First-principles data

Compound & Symmetry & System & Functional & Remark & Result \\
\hline
Hf3AlN & Cmcm & (011) surface & r2SCAN meta-GGA & - & work function 3.76 eV \\
NaMnAlO$_4$ & #59 & - & r2SCAN meta-GGA & - & largest atomic moment 2.55 μB; magnetisation 0.00 T; lead of parallel spins over the best other order -5 meV per magnetic atom \\
Cr$_4$O$_5$F$_2$ & #15 & - & r2SCAN+U+rVV10 & - & theoretical least direct gap 1.84 eV \\
BePtBr6 & C2221 & (110) surface & r2SCAN meta-GGA & perhaps lowered by a distortion & surface energy 0.02 J/m2 \\
Cu$_2$MgTiTe$_4$ & #111 & hydrogen in an interstitial position & r2SCAN+rVV10, against HSE06's band edges & - & defect's donor level, below the conduction-band bottom 1.23 eV; defect's acceptor level, above the valence-band top 0.85 eV; defect's deepest level, from the nearer band edge 0.85 eV; formation energy of interstitial H⁺ at the valence-band top 1.28 eV \\
Hf$_2$CN & #166 & (10$\bar{1}$4) facet & RPBE & - & adsorption energy of C by RPBE 3.03 eV \\
TaV$_2$Sn$_2$C$_2$ & #166 & - & DFT (PBEsol) & - & formation energy -0.39 eV/atom \\
Mg$_{10}$V$_2$O$_{13}$ & #2 & - & r2SCAN meta-GGA & - & shear modulus 123 GPa; Young's modulus 295 GPa \\
Sm$_6$Ge$_2$RuS$_{14}$ & #4 & - & HSE06 hybrid DFT & 4f levels left out & theoretical band gap with spin-orbit coupling 2.18 eV \\
Li$_3$Mg$_2$Al$_7$Sb$_4$Te$_8$ & #1 & - & r2SCAN+rVV10 & - & formation energy -0.64 eV/atom \\
Ba$_9$Bi$_2$S$_6$ & #162 & - & r2SCAN+rVV10 & - & shear modulus 17 GPa; Young's modulus 44 GPa \\
Zn$_3$BeTe$_4$ & #121 & - & r2SCAN+rVV10 & - & density 5.59 g/cm³; cohesive energy 2.88 eV/atom \\